First-principles data

1. AgCuZr (I4mm, no. 107): PET-OMAD-S (machine-learned potential) average volume per atom 16.6 Å^3/atom
2. LuZr3 (P4/mmm): PBEsol bulk modulus B_0 76 GPa
3. AgScTe2 (P-421m, no. 113): PBEsol formation energy -0.78 eV/atom
4. zircon-type ScVO4 (I41/amd): rSCAN (remark: doubtful: it includes the strain energy of another functional's geometry) formation energy -3.19 eV/atom
5. Pb2SiGe2C (P3m1): PBEsol Debye temperature (elastic) 230.5 K
6. Pt3ScMg2 (P4/mmm, no. 123): LDA (remark: doubtful: it includes the strain energy of another functional's geometry) formation energy -1.02 eV/atom
7. ordered In0.25Al0.25Ga0.5As (Cm, no. 8): PBEsol average volume per atom 24.0 Å^3/atom
8. PbSrTe2 (R-3m, no. 166): HSE06 calculated bandgap energy 2.14 eV